* wurtzite gallium nitride in P6$_3$mc, B–Mn defect pair (B$_\text{Ga}$–Mn$_\text{Ga}$), charge 0, spin 2, about C1 symmetry, nucleus: Mn with 4 N at 1.98 to 2.00 Å, part of the defect and with the most spin: PBEsol on HSE06 geometries (remark: not checked against measurements) ⁵⁵Mn quadrupole coupling constant C$_Q$ -16.4 MHz